clean Si(100)-p(2×2) asymmetric-dimer surface after addition of 10.2 Cl/nm², one impact of a neutral 25 eV Ar atom, incident along the normal, on a line that passes 1.95 Å from Cl 1.1 Å below the top and 1.75 Å from Si 4.3 Å below the top, slab at 0 K; r2SCAN+rVV10 on r2SCAN geometries (remark: not checked against measurements; a longer run might end differently; one trajectory, not a mean); E_final − E_initial (relaxed slab + outgoing species at rest vs. untouched slab + free projectile): 0.77 eV